Q: What does HSE06 hybrid DFT give for tetragonal V2Sn in I4/mmm, tetragonal (under 3 GPa pressure)?
A: The DOS within ~0.2 eV of EF is 0.452 states/eV per atom and the mean carrier speed at the Fermi energy is 4.472 10⁵ m/s.

Task: estimate the HSE06 hybrid DFT result for orthorhombic SrCuZn2Sn in Imm2, orthorhombic.
Answer: DOS within ~0.2 eV of EF 0.395 states/eV per atom

Task: estimate the GGA-PBEsol result for trigonal Ru2Ni in P-3m1, trigonal (+2.4% (0001) biaxial strain).
Answer: DOS within ~0.2 eV of EF 1.450 states/eV per atom, mean carrier speed at the Fermi energy 3.487 10⁵ m/s, orientationally averaged unscreened plasma frequency 7.148 eV, intraband plasma energy for polarisation parallel to the basal plane 7.763 eV, Drude plasma frequency for light polarized along c 5.723 eV and mean ρ0 × λ over crystal directions 4.461 10⁻¹⁶ Ω m²

Q: What does r2SCAN meta-GGA give for orthorhombic Hf3TiGe2 in Fmm2, orthorhombic?
A: The DOS within ~0.2 eV of EF is 0.359 states/eV per atom.

Task: estimate the DFT-LDA result for CuAgZn2 in Fm-3m.
Answer: DOS within ~0.2 eV of EF 0.244 states/eV per atom and mean carrier speed at the Fermi energy 13.94 10⁵ m/s

Q: What does rMS-RPBEl give for cubic Si4GeC3 in P-43m, cubic?
A: The DOS within ~0.2 eV of EF is 0.139 states/eV per atom.

Q: What does HSE06 hybrid DFT give for tetragonal Mn4C5 in I4/m, tetragonal?
A: The DOS within ~0.2 eV of EF is 0.204 states/eV per atom, the spin polarisation near the Fermi level is 75.20 % and the largest atomic spin magnetic moment is 2.828 μ_B.

Task: estimate the r2SCAN meta-GGA result for HfSi in Fm-3m.
Answer: DOS within ~0.2 eV of EF 0.240 states/eV per atom, mean carrier speed at the Fermi energy 4.807 10⁵ m/s, orientationally averaged unscreened plasma frequency 2.651 eV and mean ρ0 × λ over crystal directions 36.64 10⁻¹⁶ Ω m²

Q: What does vdW-DF2 give for tetragonal BaPtGa3 in I4mm, tetragonal?
A: The DOS within ~0.2 eV of EF is 0.577 states/eV per atom.

Task: estimate the r2SCAN meta-GGA result for tetragonal Zn2Al in I4/mmm, tetragonal.
Answer: DOS within ~0.2 eV of EF 0.235 states/eV per atom and mean carrier speed at the Fermi energy 14.65 10⁵ m/s

Task: estimate the HSE12s result for rhombohedral Ti2InN in R-3m, rhombohedral (fixed Hf2InN cell).
Answer: DOS within ~0.2 eV of EF 0.496 states/eV per atom and mean carrier speed at the Fermi energy 3.497 10⁵ m/s

Task: estimate the LDA (VWN) result for monoclinic La4Al4SeS in C2/m, monoclinic.
Answer: DOS within ~0.2 eV of EF 0.430 states/eV per atom